Calculations on an extra He atom in amorphous Ta4N5 (in one cell, at the highest saddle of the easiest endless path, with nearby atoms N 1.95, N 1.96, Ta 2.15, N 2.19, N 2.23, Ta 2.28, Ta 2.63, Ta 2.71 Å away, without zero-point energy) with RPBE on rescaled r2SCAN geometries (remark: not checked against measurements; a cell of the glass isn't fully settled; the settled glass's own saddles weren't calculated, which makes the barrier unsure; for H in metallic glasses such barriers are mostly above the measured ones; a learned potential made the glass) yield an Ea,perm per atom (He gas reference) of 3.16 eV and an energy barrier to diffusion E_diff of 2.11 eV.
Calculations on one nitrogen atom introduced into the amorphous Al60Ti40 structure (in one cell, at the highest saddle of the easiest endless path, with nearby atoms Al 1.83, Ti 1.94, Ti 2.01, Ti 2.14, Ti 2.17 Å away, without zero-point energy) with r²SCAN (remark: not checked against measurements; for H in metallic glasses such barriers are mostly above the measured ones; a learned potential made the glass) yield an Ea for permeation from N2(g) per atom of -1.05 eV and an energy barrier to diffusion E_diff of 1.82 eV.
With PBEsol on rescaled r2SCAN geometries, we obtain for an extra N atom in amorphous Ta50N32O18 (in one cell, at the highest saddle of the easiest endless path, with nearby atoms Ta 2.01, Ta 2.02, Ta 2.10 Å away, without zero-point energy) (remark: not checked against measurements; a cell of the glass isn't fully settled; the settled glass's own saddles weren't calculated, which makes the barrier unsure; exchange with the host's own atoms wasn't searched, and may be easier; for H in metallic glasses such barriers are mostly above the measured ones; a learned potential made the glass) an Ea for permeation from N2(g) per atom of -0.17 eV.
With RPBE on rescaled r2SCAN geometries, we obtain for one nitrogen atom introduced into the amorphous Ti35Al15N50 structure (mean over cells, without zero-point energy) (remark: not checked against measurements; an unconverged hop may be higher; exchange with the host's own atoms wasn't searched, and may be easier; for H in metallic glasses such barriers are mostly above the measured ones; a learned potential made the glass) an Ea for permeation from N2(g) per atom of 1.64 eV and an energy barrier to diffusion E_diff of 3.14 eV.
Calculations on one hydrogen atom introduced into the amorphous Ru80P20 structure (in one cell, at the highest saddle of the easiest endless path, with nearby atoms Ru 1.70, Ru 1.72, Ru 1.82 Å away, without zero-point energy) with r²SCAN (remark: this method missed its lab check on diffusion barriers; for H in metallic glasses such barriers are mostly above the measured ones; a learned potential made the glass) yield an Ea for permeation from H2(g) per atom of 0.61 eV and an energy barrier to diffusion E_diff of 0.69 eV.
Calculations on one sulfur atom introduced into the amorphous TaN structure (in one cell, at the highest saddle of the easiest endless path, with nearby atoms N 1.65, Ta 2.42, Ta 2.59, Ta 2.60, Ta 2.67, Ta 2.86, Ta 3.05, Ta 3.07 Å away, without zero-point energy) with PBEsol on rescaled r2SCAN geometries (remark: not checked against measurements; the glass itself settled at a saddle, which makes this unsure; for H in metallic glasses such barriers are mostly above the measured ones; a learned potential made the glass) yield an Ea per atom for permeation from triplet S2(g) of 1.72 eV.
Calculations on one carbon atom introduced into the amorphous Ru72B28 structure (in one cell, at the highest saddle of the easiest endless path, with nearby atoms Ru 1.89, Ru 1.90, Ru 2.05, Ru 2.13, Ru 2.31 Å away, without zero-point energy) with RPBE on rescaled r2SCAN geometries (remark: not checked against measurements; for H in metallic glasses such barriers are mostly above the measured ones; a learned potential made the glass) yield an Ea,perm per atom (diamond reference) of 1.81 eV and an energy barrier to diffusion E_diff of 1.55 eV.
With r²SCAN, we obtain for an extra O atom in amorphous Ti38B25N37 (in one cell, at the highest saddle of the easiest endless path, with nearby atoms Ti 1.82, Ti 1.85, Ti 1.91 Å away, without zero-point energy) (remark: not checked against measurements; for H in metallic glasses such barriers are mostly above the measured ones; a learned potential made the glass) an Ea per atom for permeation from triplet O2(g) of -1.12 eV.
Calculations on one fluorine atom introduced into the amorphous W36Si14N50 structure (in one cell, at the highest saddle of the easiest endless path, with nearby atoms Si 1.76, W 2.05, N 2.25 Å away, without zero-point energy) with RPBE on rescaled r2SCAN geometries (remark: not checked against measurements; for H in metallic glasses such barriers are mostly above the measured ones; a learned potential made the glass) yield an Ea for permeation from F2(g) per atom of 0.08 eV.
With RPBE on rescaled r2SCAN geometries, we obtain for one nitrogen atom introduced into the amorphous Ru80P20 structure (mean over cells, without zero-point energy) (remark: not checked against measurements; for H in metallic glasses such barriers are mostly above the measured ones; a learned potential made the glass) an Ea for permeation from N2(g) per atom of 2.01 eV and an energy barrier to diffusion E_diff of 1.19 eV.
With RPBE on rescaled r2SCAN geometries, we obtain for one fluorine atom introduced into the amorphous W2C structure (in one cell, at the highest saddle of the easiest endless path, with nearby atoms W 2.13, W 2.18, W 2.24, C 2.26, C 2.40, W 2.48, W 2.65, W 2.72 Å away, without zero-point energy) (remark: not checked against measurements; for H in metallic glasses such barriers are mostly above the measured ones; a learned potential made the glass) an Ea for permeation from F2(g) per atom of 1.10 eV.
With RPBE on rescaled r2SCAN geometries, we obtain for one sulfur atom introduced into the amorphous Ti37Al27C36 structure (mean over cells, without zero-point energy) (remark: not checked against measurements; a cell of the glass isn't fully settled; the settled glass's own saddles weren't calculated, which makes the barrier unsure; for H in metallic glasses such barriers are mostly above the measured ones; a learned potential made the glass) an Ea per atom for permeation from triplet S2(g) of 0.32 eV.